DFT (PBEsol) run on palladium monosilicide (PdSi) (Pnma, orthorhombic), MnP-type structure, axes b < a < c, in tension along [100], other stresses relaxed (remark: not checked against measurements; in r2SCAN an instability sets in before the peak) finished: critical engineering strain εc at peak tensile stress = 21.4 %
DFT (PBEsol) run on NbN (Fm-3m), in tension along [211], other stresses relaxed (remark: not checked against measurements; in r2SCAN the structure is unstable, or nearly so, even before it's strained; earlier instabilities weren't tested) finished: critical engineering strain εc at peak tensile stress = 25 %
r2SCAN meta-GGA run on CuZn (Pm-3m), in tension along [111], other stresses relaxed (remark: not checked against measurements; in r2SCAN an instability sets in before the peak) finished: critical engineering strain εc at peak tensile stress = 17.5 %
RPBE run on Sn (I41/amd), white-tin-type structure, in tension along [110], other stresses relaxed (remark: not checked against measurements) finished: critical engineering strain εc at peak tensile stress = 10 %